First-principles data

compound  space group  system  functional  remark  result
MgO  Fm-3m  Li on Mg's site next to Li on Mg's site, charge -1, spin 1/2, about C2v symmetry, nucleus: Mg with 6 O at 2.07 to 2.13 Å, 2.13 Å from the atom with the most spin, mean of 2 alike  r2SCAN on HSE06 geometries  HSE06, which gave the structure, may spread the hole too far; the isotropic part lacks core polarization  ²⁵Mg Fermi contact term a_iso 1.99 MHz; ²⁵Mg axial hyperfine parameter b (A∥ = a + 2b) -0.14 MHz
Si3H8* → SiH3SiH2* + SiH3* on Br-precovered, Si-terminated NbSi2(10-12) (6.5 Br/nm²)  -  simulation cell of 1.53 nm² in the surface plane  harmonic transition-state theory on r2SCAN+rVV10//rev-vdW-DF2  the same calculation in rev-vdW-DF2 missed its lab check on clean surfaces' barriers; the surface itself rearranges; an adsorbed state may be short-lived; the layer rearranges into a higher form than its reference, and a lower one may exist; only an estimate, as no saddle converged  log₁₀ of the forward rate constant kf (s⁻¹) at 200 °C -15.4; log₁₀ of the forward rate constant kf (s⁻¹) at 300 °C -11.2; log₁₀ of the forward rate constant kf (s⁻¹) at 400 °C -8.2
niobium mononitride (NbN)  P-6m2  Ge diffusing by the vacancy mechanism, occupying the Nb lattice site, associated with a missing Nb atom  PBEsol on r2SCAN geometries  the same calculation in r2SCAN missed its lab check  diffusion activation energy at constant vacancy concentration 2.30 eV
amorphous HfO2 with 6.7 OH per nm²  -  reaction O-H* + ZnEt2 → O-ZnEt* + C2H6 (first ligand exchange), 1.19 nm² cell  r2SCAN+rVV10  not checked against measurements; one patch of a glass that a learned potential made  adsorption energy before reaction, E(adsorbed) − E(separated) -1.07 eV; reaction energy from separated reactants to separated products -1.92 eV; best-site reaction energy including product desorption, from separated reactants to separated products (best of the sites found) -2.03 eV; pre-desorption reaction energy, from separated reactants to adsorbed products -2.24 eV; E_des (product) 0.31 eV